GdSb12As11Te36 (Cm)
functional: HSE06
calculated VBM–CBM gap: 0.6 eV